Computed values

When CuFeS2 (I-42d) is calculated with DFT-r2SCAN, the max. atomic moment is 3.36 μ_B, the magnetization is 0.00 T and the energetic preference for ferromagnetism over the lowest-lying alternative ordering is -391.6 meV per magnetic atom. Experimentally, it has an ordered moment of 3.85 μB (for Fe).
When Sc4Si (P-1) is calculated with DFT-r2SCAN (remark: the magnetic order is undecided), the max. atomic moment is 0.40 μ_B, the magnetization is 0.00 T, the absolute DOS spin polarization at E$_{F}$ is 0.00 % and the energetic preference for ferromagnetism over the lowest-lying alternative ordering is -3 meV per magnetic atom.